Compound, Theory, Remark, Result
"a single Ge adatom on Si(100)-(2×1), with one H on each dimer atom", r2SCAN+rVV10, -, "shortest distance to an H atom at the transition state of the lowest-barrier hop 1.75 Å; height h at the TS of the most favorable hop, above the top atom of the clean surface 0.22 Å; net Bader charge at the saddle point of the lowest-energy hopping path 0.13 e; magnitude of the adatom's Hirshfeld magnetic moment (spin only) at the easiest hop's transition state 0.00 μ_B"
one Sb adatom on 4H-polytype SiC(0001) with every top Si capped by one H, r2SCAN+rVV10, it has partly or wholly broken a bond of the surface, "d(ad–H), shortest, most stable site 1.71 Å; adatom height at the lowest-energy site, relative to the outermost atom of the clean surface 1.17 Å; net atomic charge from Bader analysis at the most stable site 0.32 e; abs(m_s) of the adatom from Hirshfeld partitioning, lowest-energy adsorption site 0.81 μ_B"